When unstrained MnNiO3 (R-3) is measured, the ordered moment is 2.2 μB (for Mn, neutron diffraction).
Task: estimate the optB88-vdW+U result for ilmenite-type MnNiO$_{3}$ ((0001) biaxial strain, ε = -2%).
Answer: largest spin moment on one atom 2.882 μB